Computed values

monoclinic V$_5$Mo$_2$ in C2/m, (100) slab, 4.5 Å film / DFT-HSE06 / density of states N(E) averaged over approximately E$_F$ ± 0.2 eV 0.806 states/eV per atom
tetragonal AgGaS$_2$, Cu$_{Ag}$, 1 in 8 / DFT-HSE06 / computed largest energy gap near the Fermi level 2.196 eV / computed ε(lowest unoccupied) − ε(highest occupied) 2.196 eV; vs expt.: undoped AgGaS2 (I-42d): band gap = 2.7 eV (300 K, thermal gap)
rhombohedral CoNi$_2$Al$_4$ in R-3m, (0001) slab, 12.9 Å film / DFT-PBEsol / E$_{surf}$ 1.8 J m-2
orthorhombic Y$_2$CuO$_4$ in Cmce, (110) slab, 12.3 Å film / DFT-r2SCAN / density of states N(E) averaged over approximately E$_F$ ± 0.2 eV 0.159 states/eV per atom
tetragonal Ni$_3$Sn in I4/mmm, (100) slab, 5.6 Å film / DFT-r2SCAN / mean nearest-neighbour distance 2.495 angstrom / separation of the film's two opposite outermost atomic planes 4.148 angstrom / shortest interatomic contact 2.435 angstrom
monoclinic SnSi$_2$ in P2/m, neutral Si$_{Sn}$ (next to 2 Si and 2 Sn), 24-atom cell / DFT-r2SCAN / average displacement of first-nearest-neighbor atoms away from the defect site -0.143 angstrom / maximum change in position of a host atom 0.180 angstrom
trigonal HgZn$_7$S$_8$ in P3m1, neutral Hg$_{Zn}$ (site 4 of 7), 48-atom cell, from the pure elements / DFT-r2SCAN / formation enthalpy 1.7 eV
hexagonal Hf$_2$CBi in P6$_3$/mmc, (11-20) slab, 8.5 Å film / DFT-HSE06 / computed band gap 0.0 eV
tetragonal MnZnGa$_2$ in P4/mmm / r2SCAN+rVV10 / density of states N(E) averaged over approximately E$_F$ ± 0.4 eV 0.242 states/eV per atom / largest on-site spin moment 3.646 μ_B
monoclinic Zr$_3$Pd$_2$Zn$_7$ in C2/m, neutral V$_{Zr}$ (20-fold site), 36-atom cell, from the pure elements / PET-OMat-S (machine-learned potential) / formation enthalpy 3.2 eV
monoclinic InSbS$_2$Se in P2$_1$/m, two-dimensional crystal, 2 layers / HSEsol / VBM depth below vacuum 6.3 eV
hexagonal Be$_2$Hf in P6/mmm, (11-20) slab, 15.1 Å film / MS0 / work function Φ 4.3 eV
monoclinic In$_3$AlP$_3$Sb in Pm, neutral Sb$_{i}$, 32-atom cell, from the pure elements / DFT-r2SCAN / formation enthalpy 3.0 eV
cubic Zr$_6$In$_2$N in Fm-3m, O$_{N}$, 1 in 4 / DFT-PBEsol / substitution energy E$_{sub}$ -1.8 eV
orthorhombic Ag$_2$In in Pnma, (100) slab, 11.9 Å film / DFT-PBEsol / E$_{surf}$ 0.9 J m-2
rhombohedral Ba$_6$Ru$_2$N$_6$O in R-3 / DFT-r2SCAN / mass density 5.772 g/cm³ / mean nearest-neighbour distance 2.229 angstrom / length of lattice vector a 8.073 angstrom / c 17.22 angstrom / average distance from Ru to its 3 nearest neighbors 1.811 angstrom
triclinic Cr$_3$W$_3$Os$_2$S$_8$ in P1 / DFT-r2SCAN / volume per atom 15 Å³ per atom
tetragonal FrLiHgS$_2$ in I-4m2 / DFT-r2SCAN / heat of formation -1.0 eV atom⁻¹
orthorhombic Ca$_5$Zn$_3$ in Fmmm, Ga$_{Zn}$ (site 2 of 3), 1 in 12 / DFT-HSE06 / substitution energy E$_{sub}$ -0.4 eV
MgVI$_4$, neutral Vac$_{I}$ (next to 2 Mg and 1 V) in a sheet, 36-atom cell / DFT-HSE06 / electron affinity (EA) 2.8 eV
SrTeF6 in C2/m, (100) surface, 4.5 Å film / DFT-PBEsol / VBM depth below vacuum 6.7 eV
CdHg2SeTe2 in Cmc21, (010) surface, 11.7 Å film / DFT-r2SCAN / VBM depth below vacuum 5.4 eV
monoclinic Au$_4$Ag$_2$Cd$_3$ in C2/m / PET-OMAD-S (machine-learned potential) / Debye temperature from elastic wave velocities 175.5 K
tetragonal Ca$_2$Ni$_4$CuGe$_3$ in P-4m2, neutral Ni$_{Ge}$ (4-fold site), 30-atom cell / DFT-r2SCAN / average displacement of first-nearest-neighbor atoms away from the defect site 0.007 angstrom / maximum change in position of a host atom 0.159 angstrom